| compound | symmetry | theory | result |
|---|---|---|---|
| Y$_{5}$NiAg$_{4}$ | #123 | r²SCAN | interband ε2 (3 eV) 6.1; interband ε2 (5 eV) 6.3 |
| LaMg3Sn2 | C2/m | r²SCAN | interband ε2 (0.5 eV) 57; interband ε2 (0.75 eV) 41; interband ε2 (1 eV) 25; interband ε2 (1.25 eV) 23; interband ε2 (1.5 eV) 24; interband ε2 (2 eV) 22 |
| Ca$_{3}$MgPd$_{8}$ | #160 | r²SCAN | interband ε2 (0.5 eV) 67; interband ε2 (0.75 eV) 47; interband ε2 (1 eV) 36; interband ε2 (1.25 eV) 36; interband ε2 (1.5 eV) 24; interband ε2 (2 eV) 13 |
| SnTe2 | I4/mmm | r2SCAN+rVV10 | interband ε2 (3 eV) 14; interband ε2 (5 eV) 4.5 |
| D023 TiAl$_{3}$ | #139 | r²SCAN | interband ε2 (3 eV) 18; interband ε2 (5 eV) 17 |
| NbPdAs$_{2}$ | #62 | r²SCAN | interband ε2 (3 eV) 17; interband ε2 (5 eV) 12 |
| La3Au4Ga7 | C2/m | r²SCAN | interband ε2 (0.5 eV) 89; interband ε2 (0.75 eV) 66; interband ε2 (1 eV) 50; interband ε2 (1.25 eV) 42; interband ε2 (1.5 eV) 34; interband ε2 (2 eV) 20 |
| Ca2Au3Zn5 | P-4m2 | r²SCAN | interband ε2 (3 eV) 5.2; interband ε2 (5 eV) 5.4 |